Computed values

* clean Pt(111), ordered monolayer of the phosphonic acid C2H7O3P (R-PO(OH)2 → RPO3H* + ½ H2, R = ethyl), 1-molecule cell, 5 molecules/nm²: optB88-vdW on rev-vdW-DF2 geometries (remark: not checked against measurements; noisy by about 0.05 eV) work function of the uncoated surface 6.01 eV